the second intermediate in the aqueous cleavage of the Si-Si bond of Si(OH)3-Si(SiH3)(GeH3)2 (a cluster model of SiGe) by HF2⁻, 3 further explicit waters, etchant at 1 mol/L, associative path; at this point: with the bond broken and a new group on the center by B3LYP-D4/C-PCM → length of the Si–Si bond to the leaving group 4.301 Å, new-bond length d(Si–F) 1.609 Å, entering group–reaction centre–leaving group bond angle 148 deg
amorphous In-Ga-Zn oxide (In:Ga:Zn = 1:4:1), Ga atom (neighbours O at 1.87, 1.88 and 1.90 Å; H at 1.55 Å; nearest metal Zn at 2.83 Å; 1.55 Å from the defect) at an O vacancy holding two H (charge 0; as two H on metals; the missing O was bonded to 3 Ga; nearest metals Ga at 2.1 Å, Ga at 2.3 Å, Ga at 2.9 Å, Zn at 3.0 Å and Ga at 3.2 Å) by LAK on r2SCAN geometries (remark: such values missed their lab check; a learned potential made the glass; includes a lasting rearrangement of the glass) → ⁷¹Ga quadrupolar coupling constant C_Q -25.8 MHz, asymmetry parameter of the nuclear quadrupole interaction 0.48
solid Dy(C10H10F7O2)3(bipy) (C10H10F7O2 has SMILES CC(C)(C)C(=O)C=C([O-])C(F)(F)C(F)(F)C(F)(F)F), molecular crystal, space group P21/c, 4 formula units per primitive cell by r2SCAN+rVV10//rev-vdW-DF2 (remark: the same calculation in rev-vdW-DF2 missed its lab check on differences between like compounds) → sublimation energy excluding zero-point and thermal contributions 218.9 kJ/mol, molar enthalpy of sublimation at T = 298 K, taken as the electronic sublimation energy minus 2RT 213.9 kJ/mol
fluorinated α-phase Al$_{2}$O$_{3}$(0001) with 10.2 F per square nanometre, top Al atom (originally bonded to 3 F and 3 O) carrying 1 py (py = pyridine), in a rebuilt form of the surface, 1.37 nm² cell by r2SCAN+rVV10 (remark: a state may be metastable; the surface has many rebuilt forms, and lower ones may exist) → Δz of the Al atom (positive outward) 0.09 Å
hydroxylated anatase TiO2(001), with 4.7 terminal OH per nm², O atom (in HO2; bonded to H and O, and to Ti of the surface; donating an H bond to O) of the adsorbed product of the step OH* + H2O2 → OOH* + H2O, coverage 0.78 per nm² by PBEsol ΔSCF on r2SCAN+rVV10 geometries (remark: the real surface's full reconstruction is left out; the product may have lower forms; less sure, as electrons probably drifted into a level that the hole pulls down) → O 1s core ionization energy (relative to the vacuum level of the surface with no adsorbate, calibrated using one experimental peak) 539.22 eV, O 1s chemical shift referenced to the substrate's own O 1s line 3.53 eV
α-cristobalite SiO2(101) with 4.9 single silanols per nm², C atom (in a molecule with no bond to the surface; bonded to 3 H and C; one of 3 alike) of intact adsorbed dicobalt hexacarbonyl tert-butylacetylene, coverage 0.61 per nm² by HSE06 ΔSCF on r2SCAN+rVV10 geometries (remark: not checked against measurements) → core-level C 1s binding-energy shift (relative to C bonded to 3 H and C in gaseous CCTBA) -0.62 eV
CuAu-type In$_{0.5}$Ga$_{0.5}$As, Te$_{\mathrm{As}}$–Va$_{\mathrm{In}}$, In and Ga in alternate (001) planes (the real alloy is mostly random), charge -2, atom: Te with 2 Ga at 2.68 Å and 1 In at 2.81 Å, part of the defect by r²SCAN → ground-state Bader charge of Te -0.42 e
a-InZnO (In:Zn = 1:3), O atom (bonded to 4 Zn; 3.25 Å from the defect) at interstitial H (charge -1; as a hydroxyl; nearest metals Zn at 2.4 Å, Zn at 2.7 Å, Zn at 2.7 Å, In at 2.8 Å and In at 2.9 Å) by LAK on r2SCAN geometries (remark: such values missed their lab check; a learned potential made the glass; it may ionize in a larger cell; metals trap two of the electrons, and in HSE06 such forms are almost never as stable as charge +1; includes a lasting rearrangement of the glass) → ¹⁷O QCC (C_Q) -1.50 MHz
an extra Sr atom in amorphous AlN, Fermi level at mid-gap by PBEsol on r2SCAN geometries (remark: not checked against measurements; a learned potential made the glass) → most stable charge state 2 e
amorphous In-Ga oxide (In:Ga = 1:2), O atom (bonded to 2 In and 1 Ga; to 3 In and 1 Ga without the defect; 2.20 Å from the defect) at an O vacancy (charge +2; the missing O was bonded to 1 In and 2 Ga; nearest metals Ga at 2.4 Å, In at 2.5 Å, Ga at 2.5 Å, In at 3.1 Å and Ga at 3.6 Å) by LAK on r2SCAN geometries (remark: such values missed their lab check; a learned potential made the glass; includes a lasting rearrangement of the glass) → ¹⁷O QCC (C_Q) 5.18 MHz
tetragonal-phase (P4mm) PbTiO$_{3}$ (001) capacitor with a SrO-ended SrRuO$_{3}$(001) lower electrode and a Pd(001) upper electrode, shorted, 17 cation planes thick, ending in TiO2, cubic perovskite SrRuO3 and fcc Pd strained to fit the film, abrupt single-domain model, polarized toward the top interface by r2SCAN+rVV10 (remark: not checked against measurements; a band edge is near the Fermi level in r2SCAN+rVV10, so carriers may spill into the film) → out-of-plane polarisation at the film centre normalised to the bulk value 47 %
IrO2 in P42/mnm, In on O's site by PBEsol on r2SCAN geometries (remark: not checked against measurements) → E$_{sol}$(In) vs. bulk In and O$_{2}$ 6.29 eV
Ru$_{2}$Al$_{3}$ in No. 139, vacancy-mediated lanthanum diffusion, on Al's site, paired with a vacancy of Al, rich limits set by the pure elements or spontaneous vacancies, ignoring other compounds by r²SCAN (remark: this method missed its lab check; diffusion in real samples may be far faster) → activation energy of diffusion with equilibrium vacancies, Ru-rich 3.00 eV, activation energy of diffusion with equilibrium vacancies, Al-rich 4.28 eV
cubic Y2O3 in Ia-3, Hf on Y's site, on the Y site with 6 O neighbours at a mean 2.28 Å, net spin 1 μB at charge 0 and 0 μB at charge -1, in a metastable form at charge 0 by HISS (remark: a lower electronic state was found; such values missed their lab check) → vertical photoionization energy for electron emission from charge state -1 1.68 eV
TiN(111):O (full layer at next-N sites) with H on 1 in 3 O, band of the O-H stretch of hydrogen-bonded OH bonded to three Ti (the lower in wavenumber of 2 such; one mode per cell) at the reacting site after the step O-H* + MoO2Cl2 → O-MoO2Cl* + HCl, 0.9 nm² cell by r2SCAN+rVV10 (remark: such values missed their lab check in r2SCAN+rVV10; an idealized termination; the product may have lower forms) → harmonic vibrational wavenumber ν̃ 3431 cm-1, harmonic freq. (deuterated, H → D) 2499 cm-1
zinc-blende GaP in F-43m, Mg on Ga's site next to interstitial H, charge 0, Cs symmetry, local vibrational mode: the highest of 6, mainly a stretch of P-H by r²SCAN (remark: the cell may be too small; rough, as the stretch pulls hard on its neighbours) → ω$_{harm}$ 2527 cm-1, harmonic mode frequency ω (64-site supercell, Brillouin zone sampled at one point) 2443 cm-1, harmonic vibrational frequency of the deuterated defect (H → D) 1810 cm-1